We ran r2SCAN on Na on Cu's site next to interstitial H in Cu2O (Pn-3m) (charge +1) and found that its Bader charge of Cu (mean over 3 atoms 4.9 Å from the defect's centre) is 0.55 e, its Bader charge of Cu (one atom 5.0 Å from the defect's centre) is 0.55 e and its Bader charge of Cu (one atom 6.1 Å from the defect's centre) is 0.56 e.
When a surface Cu atom (bonded to 9 Cu, and to O of the adsorbate; 0.1 Å above the adsorbate-free surface's top heavy atom; one of 2 alike) beside intact adsorbed Ti(OMe)4 on clean (111) surface of copper (coverage 1.14 per nm²) is calculated with r²SCAN on r²SCAN+rVV10 geometries, the Bader charge of Cu (ground state) is 0.12 e and the Bader charge of Cu (with the core hole, counting its charge) is 0.63 e.